{"compound": "CrAl12", "space_group": "Im-3", "method": "DFT-HSE06", "density of states within about 0.4 eV of the Fermi level [states/eV per atom]": 0.301}
{"compound": "tetragonal Sn2Pb2SSe3", "space_group": "#99", "method": "DFT-r2SCAN", "formation energy [eV/atom]": -0.54}
{"compound": "trigonal Ni2PtRu6", "space_group": "#164", "system": "at 1.5 GPa", "method": "DFT-r2SCAN", "density of states within about 0.2 eV of the Fermi level [states/eV per atom]": 1.220}
{"compound": "tetragonal Sn4CoCu", "space_group": "#97", "method": "PBEsol+SOC", "calculated band gap [eV]": 0.00}
{"compound": "trigonal TiHf2SSe5", "space_group": "#156", "system": "+1.5% biaxial strain in (0001), no Poisson relaxation", "method": "HSE06+D3", "calculated smallest direct gap [eV]": 0.915, "energy relative to the unstrained cell [meV/atom]": 5.192, "mean in-plane stress, positive in tension [GPa]": 2.222}
{"compound": "hexagonal BiSn2Cu6Sb", "space_group": "#187", "method": "DFT (LDA)", "formation energy [eV/atom]": 0.18}
{"compound": "LuCuO2", "space_group": "P63/mmc", "method": "MACE-MPA-0 (machine-learned potential)", "shear modulus (Hill average) [GPa]": 41.82, "Young's modulus (Hill average) [GPa]": 113.0, "elastic constant C11 [GPa]": 197.8, "elastic constant C12 [GPa]": 69.49, "elastic constant C13 [GPa]": 86.58, "elastic constant C33 [GPa]": 281.2}
{"compound": "orthorhombic SnPb3S4", "space_group": "#51", "method": "MACE-MPA-0 (machine-learned potential)", "volume [Å³/atom]": 26.9}
{"compound": "orthorhombic ReWNb2S8", "space_group": "#25", "system": "Pmm2 chemical order, 57% hetero-pairs", "method": "SG4", "density of states within about 0.4 eV of the Fermi level [states/eV per atom]": 0.277}
{"compound": "rhombohedral HfIn3Sc3Se8", "space_group": "#166", "method": "DFT-r2SCAN", "shear modulus (Hill average) [GPa]": 25.44, "Young's modulus (Hill average) [GPa]": 62.63, "elastic constant C11 [GPa]": 85.46, "elastic constant C12 [GPa]": 21.26, "elastic constant C13 [GPa]": 18.57}
{"compound": "orthorhombic MnCuIn2S4", "space_group": "#38", "method": "MACE-MPA-0 (machine-learned potential)", "energy relative to the I-42m order [meV/atom]": -0.578}
{"compound": "monoclinic SnGe4Te5", "space_group": "#8", "system": "+1% strain applied along the [100] axis", "method": "mBJ", "remark": "doubtful", "mean electron effective mass [m_e]": 0.08}